| compound | case | functional | remark | length of the breaking C-H bond in the transition state [Å] | transition-state H–O distance for the bond being formed [Å] | modulus of the imaginary harmonic frequency of the transition structure on a rigid slab [1/cm] | net adsorbate charge at the transition state from Bader analysis [e] | zero-point energy correction to the forward activation energy [eV] |
|---|---|---|---|---|---|---|---|---|
| reaction Ru(cymene)* + O* → Ru(cyclo[C(C(CH3)2)CHCHC(CH3)CHCH])* + OH* on Ru(10-11) | cymene: p-cymene | rev-vdW-DF2 | the barrier may be too low, as DFT didn't follow the whole path | 1.55 | 1.08 | 364 | -0.38 | -0.12 |